We ran DFT-r2SCAN on tetragonal Zr$_{2}$TiHfN$_{4}$ (I4/mmm) and found that its near-Fermi-level density of states (DOS, window half-width ≈ 0.2 eV) is 0.352 states/eV per atom.
When cubic ZrFe$_{4}$Pd (F$\bar{4}$3m) is calculated with HISS, the near-Fermi-level density of states (DOS, window half-width ≈ 0.2 eV) is 0.358 states/eV per atom, the electron spin polarization in an energy window around E$_{F}$ is -27.46 % and the maximum local spin moment is 3.066 μB.
We ran DFT-PBEsol on orthorhombic HfIrCu (Cmcm) ((010) plane strained biaxially by +1.6%) and found that its near-Fermi-level density of states (DOS, window half-width ≈ 0.2 eV) is 0.590 states/eV per atom, its strain energy per atom is 6.966 meV per atom and its average of the two in-plane principal stresses (tension taken as positive) is 4.346 GPa.
We ran DFT-HSE06 on orthorhombic Rh$_{2}$PtCu$_{3}$ (Amm2) and found that its near-Fermi-level density of states (DOS, window half-width ≈ 0.2 eV) is 0.748 states/eV per atom, its Hill shear modulus is 67.48 GPa, its VRH-averaged elastic modulus E is 181.3 GPa, its Voigt-Reuss-Hill Poisson ratio ν$_{VRH}$ is 0.343, its aggregate compressional wave velocity V$_{P}$ is 4.761 km s⁻¹ and its v$_{t}$ (polycrystal) is 2.326 km s⁻¹.
When trigonal TiSnS$_{2}$Se$_{2}$ (P$\bar{3}$m1) (6 GPa) is calculated with r2SCAN+D3(BJ)+SOC, the near-Fermi-level density of states (DOS, window half-width ≈ 0.2 eV) is 0.129 states/eV per atom.
When rhombohedral Y$_{2}$CrN (R$\bar{3}$m) ((0001) biaxial strain, ε$_{∥}$ = +3%, ε$_{⊥}$ = 0) is calculated with PBEsol+SOC, the near-Fermi-level density of states (DOS, window half-width ≈ 0.2 eV) is 0.985 states/eV per atom, the maximum local spin moment is 3.840 μB and the highest atom-resolved orbital moment m$_{L}$ in absolute value is 0.023 μB.
When trigonal Sn$_{2}$S$_{2}$SeTe (P3m1) (in the unit cell of Zr$_{2}$S$_{2}$SeTe) is calculated with TM, the near-Fermi-level density of states (DOS, window half-width ≈ 0.2 eV) is 0.209 states/eV per atom.
We ran SCAN on trigonal Ta$_{2}$W$_{2}$CN$_{3}$ (P3m1) and found that its near-Fermi-level density of states (DOS, window half-width ≈ 0.2 eV) is 0.238 states/eV per atom.
When tetragonal TiAu$_{2}$Cu (P4/mmm) is calculated with mBEEF, the near-Fermi-level density of states (DOS, window half-width ≈ 0.2 eV) is 0.470 states/eV per atom, the average Fermi velocity is 5.447 10⁵ m/s, the electron spin polarization in an energy window around E$_{F}$ is 22.00 % and the maximum local spin moment is 0.692 μB.
We ran DFT-PBEsol on cubic TaNbWMo (F$\bar{4}$3m) and found that its near-Fermi-level density of states (DOS, window half-width ≈ 0.2 eV) is 0.599 states/eV per atom, its average Fermi velocity is 7.800 10⁵ m/s, its intraband plasma frequency ω$_{p}$ (isotropic average) is 8.170 eV and its direction-averaged ρλ is 6.696 10⁻¹⁶ Ω m².
When orthorhombic TaMo (Cmmm) is calculated with DFT-PBEsol, the near-Fermi-level density of states (DOS, window half-width ≈ 0.2 eV) is 0.691 states/eV per atom, the average Fermi velocity is 6.854 10⁵ m/s, the Hill shear modulus is 85.55 GPa, the VRH-averaged elastic modulus E is 229.9 GPa, the Voigt-Reuss-Hill Poisson ratio ν$_{VRH}$ is 0.344 and the aggregate compressional wave velocity V$_{P}$ is 5.057 km s⁻¹.
We ran v2-sregTM on monoclinic CsAuAlF$_{6}$ (C2) and found that its near-Fermi-level density of states (DOS, window half-width ≈ 0.2 eV) is 0.608 states/eV per atom.
We ran vdW-DF-C09 on trigonal AsP (P$\bar{3}$m1) (remark: doubtful: it relaxed to a cell whose proportions differ from the given one's by over 8%) and found that its near-Fermi-level density of states (DOS, window half-width ≈ 0.2 eV) is 0.165 states/eV per atom and its average Fermi velocity is 7.656 10⁵ m/s.
When hexagonal LaPtZn (P$\bar{6}$m2) is calculated with r2SCAN+SOC, the near-Fermi-level density of states (DOS, window half-width ≈ 0.2 eV) is 0.637 states/eV per atom.
When trigonal CuAu (P$\bar{3}$m1) is calculated with DFT (LDA), the near-Fermi-level density of states (DOS, window half-width ≈ 0.2 eV) is 0.304 states/eV per atom and the average Fermi velocity is 10.95 10⁵ m/s.
We ran r2SCAN+rVV10 on tetragonal WCuNi$_{2}$ (I$\bar{4}$m2) (in the unit cell of WPtNi$_{2}$) and found that its near-Fermi-level density of states (DOS, window half-width ≈ 0.2 eV) is 0.873 states/eV per atom, its average Fermi velocity is 2.268 10⁵ m/s and its maximum local spin moment is 0.000 μB.
When trigonal Ir$_{2}$Ni (P$\bar{3}$m1) (-2% [11$\bar{2}$0] uniaxial strain) is calculated with HISS, the near-Fermi-level density of states (DOS, window half-width ≈ 0.2 eV) is 0.426 states/eV per atom, the electron spin polarization in an energy window around E$_{F}$ is 11.11 %, the maximum local spin moment is 1.367 μB, the strain energy per atom is 9.469 meV per atom and the applied uniaxial stress (σ > 0 for tension) is -11.82 GPa.
We ran DFT-r2SCAN on hexagonal TaAuCu (P$\bar{6}$m2) and found that its near-Fermi-level density of states (DOS, window half-width ≈ 0.2 eV) is 0.305 states/eV per atom, its average Fermi velocity is 6.257 10⁵ m/s, its intraband plasma frequency ω$_{p}$ (isotropic average) is 4.885 eV, its in-plane Drude plasma frequency is 3.041 eV, its ħω_p,c is 7.286 eV and its direction-averaged ρλ is 14.97 10⁻¹⁶ Ω m².
We ran TM on tetragonal Ta$_{4}$N$_{3}$ (I4/mmm) (+0.8% [001] uniaxial strain) and found that its near-Fermi-level density of states (DOS, window half-width ≈ 0.2 eV) is 0.301 states/eV per atom.
We ran DFT-r2SCAN on tetragonal TiMo$_{3}$ (P4/mmm) and found that its near-Fermi-level density of states (DOS, window half-width ≈ 0.2 eV) is 0.705 states/eV per atom, its average Fermi velocity is 5.765 10⁵ m/s, its Hill shear modulus is 90.35 GPa, its VRH-averaged elastic modulus E is 238.9 GPa, its elastic stiffness constant C$_{11}$ is 392.5 GPa and its elastic stiffness constant C$_{12}$ is 152.7 GPa.
We ran AM05+SOC on monoclinic ZrVS$_{4}$ (P2/m) and found that its near-Fermi-level density of states (DOS, window half-width ≈ 0.2 eV) is 0.596 states/eV per atom, its maximum local spin moment is 1.028 μB and its highest atom-resolved orbital moment m$_{L}$ in absolute value is 0.029 μB.
When orthorhombic Cu$_{2}$Ir (Cmcm) is calculated with DFT-PBEsol, the near-Fermi-level density of states (DOS, window half-width ≈ 0.2 eV) is 0.881 states/eV per atom, the Hill shear modulus is 65.88 GPa, the VRH-averaged elastic modulus E is 179.5 GPa, the intraband plasma frequency ω$_{p}$ (isotropic average) is 3.961 eV, the direction-averaged ρλ is 9.900 10⁻¹⁶ Ω m² and the Voigt-Reuss-Hill Poisson ratio ν$_{VRH}$ is 0.362.
We ran AM05 on monoclinic PbO$_{2}$ (C2/m) (12 GPa) and found that its near-Fermi-level density of states (DOS, window half-width ≈ 0.2 eV) is 0.196 states/eV per atom.
We ran DFT (LDA) on Ti2Ga (P-62m) and found that its near-Fermi-level density of states (DOS, window half-width ≈ 0.2 eV) is 0.801 states/eV per atom.